Calculated properties

Compound & Space group & Method & Bandgap computed using r2SCAN with SOC [eV] & measured \\
\hline
Ta$_7$IrLaK$_7$O$_{24}$ & P1 & r²SCAN with spin-orbit coupling & 0.82 & - \\
chalcopyrite cadmium silicon arsenide & - & r²SCAN with spin-orbit coupling & 1.13 & band gap 1.6 eV \\
SiTeSe & Cc & r²SCAN with spin-orbit coupling & 1.80 & - \\
ordered Hg$_{0.6}$Zn$_{0.4}$BeTe$_2$ & C222 & r²SCAN with spin-orbit coupling & 1.33 & - \\
Ga$_2$Te$_3$ (digallium tritelluride) & P4$_2$/mnm & r²SCAN with spin-orbit coupling & 0.34 & Ga2Te3 (F-43m): band gap 1.1 eV (298 K) \\